Computed values

| Crystal | Functional | Density of states within about 0.2 eV of the Fermi level [states/eV per atom] |
|---|---|---|
| NaCl-type scandium phosphide | r2SCAN | 0.104 |